DFT results

When Ca3MnTa3N8 (R-3m) is calculated with r²SCAN, the DOS at E_F is 0.17 per eV per atom. We ran r²SCAN on MnRh2Ta (I4/mmm, tetragonal) and found that its DOS at E_F is 0.21 per eV per atom. We ran r²SCAN on CaY2InO (P4/mmm) and found that its DOS at E_F is 0.40 per eV per atom. We ran r²SCAN on Gd2HgPb3 (Cmmm, orthorhombic) and found that its DOS at E_F is 0.48 per eV per atom. We ran r²SCAN on AuBaSrZn (F-43m, cubic) and found that its DOS at E_F is 0.88 per eV per atom. When LaPdAl4 (Pmma) is calculated with r²SCAN, the DOS at E_F is 0.45 per eV per atom. When AlLa6Te5 (C2/m, monoclinic) is calculated with r2SCAN+rVV10, the DOS at E_F is 0.50 per eV per atom. When BSc6Se5 (C2/m, monoclinic) is calculated with r²SCAN, the DOS at E_F is 0.49 per eV per atom. We ran r²SCAN on ScZr2 (Cmcm, orthorhombic) and found that its DOS at E_F is 0.82 per eV per atom. When Sc5Sn (Cmmm, orthorhombic) is calculated with r²SCAN, the DOS at E_F is 0.79 per eV per atom. When Ag7Al12Sr2 (P-6, hexagonal) is calculated with r²SCAN, the DOS at E_F is 0.34 per eV per atom. We ran r²SCAN on AlMgPd (Imma, orthorhombic) and found that its DOS at E_F is 0.28 per eV per atom. When AlGe3Mo12 (Pmmm, orthorhombic) is calculated with r²SCAN, the DOS at E_F is 0.48 per eV per atom. When Co3Ni (Pm-3m, cubic) is calculated with r²SCAN, the DOS at E_F is 0.73 per eV per atom. When Rh6ScSi4 (P-6m2, hexagonal) is calculated with r²SCAN, the DOS at E_F is 0.33 per eV per atom. We ran r²SCAN on Cu2AuGa (P4/mmm) and found that its DOS at E_F is 0.28 per eV per atom. When CuZn2 (C2/m, monoclinic) is calculated with r²SCAN, the DOS at E_F is 0.24 per eV per atom. When Ag2F8RhSr (P2/m, monoclinic) is calculated with r²SCAN, the DOS at E_F is 0.36 per eV per atom. When GeNi7Si2 (I4/mmm, tetragonal) is calculated with r²SCAN, the DOS at E_F is 0.42 per eV per atom. We ran r²SCAN on CaIrMnSi2 (I-4m2, tetragonal) and found that its DOS at E_F is 0.28 per eV per atom. We ran r²SCAN on B2Ru5ScZr2 (P4/mbm, tetragonal) and found that its DOS at E_F is 0.62 per eV per atom. When CrPdV2 (P4/mmm, tetragonal) is calculated with r²SCAN, the DOS at E_F is 0.93 per eV per atom. We ran r²SCAN on CaGaMg (P-62m, hexagonal) and found that its DOS at E_F is 0.62 per eV per atom. We ran r²SCAN on B4Co6HfLa (Pmmm, orthorhombic) and found that its DOS at E_F is 0.21 per eV per atom.